Computed values

Crystal	Symmetry	Functional	R2SCAN gap without the coupling [eV]
monoclinic FrHBrCl	Pm, #6	r2SCAN	5.04
LiCu2VSe4	P-42m	r2SCAN	0.89
orthorhombic CsNaPbO₃ (cesium sodium lead oxide)	Cmcm, #63	r2SCAN	1.41
tetragonal Mg₄GeSi	P4/mmm, #123	r2SCAN	0.33
La3InTe6	Cmc21	r2SCAN	1.22
K5CuAs2	R-3m	r2SCAN	1.23
trigonal Ac₂H₂TeS	P3̄m1, #164	r2SCAN	2.49
tetragonal NaTl₂PSe₄	I4̄2m, #121	r2SCAN	1.31
ZnGa2Te3Se	P1	r2SCAN	1.41
tetragonal K₂CaMgF₆ (potassium calcium magnesium fluoride)	P4/mmm, #123	r2SCAN	7.44
monoclinic Tl₂CaCeSe₄ (thallium calcium cerium selenide)	P2/m, #10	r2SCAN	0.30
Sr7CaPd2O12	R32	r2SCAN	2.11
RbZn4SbO7	P63mc	r2SCAN	1.65
rhombohedral IrNb₃(PO₄)₆	R3, #146	r2SCAN	1.31
tetragonal Cs₃AgF₆ (cesium silver fluoride)	I4/mmm, #139	r2SCAN	0.60
BP4S3Br3	P21/m	r2SCAN	2.79
monoclinic bismuth orthoborate	P2₁/c, #14	r2SCAN	3.69
Na2MgHfO4	P2/m	r2SCAN	4.59
trigonal La₂H₂TeS	P3̄m1, #164	r2SCAN	2.09
tetragonal Fr₄US₅ (francium uranium sulfide)	I4, #79	r2SCAN	1.18
orthorhombic intermetallic Ba₃CaSn₂	Ibam, #72	r2SCAN	0.31
tetragonal K₂Li₂TeSe	P4mm, #99	r2SCAN	3.07
tetragonal CdZnO₂ (cadmium zinc oxide)	I4̄2d, #122	r2SCAN	0.35
orthorhombic CsRbCdGe (cesium rubidium cadmium germanide)	Amm2, #38	r2SCAN	0.33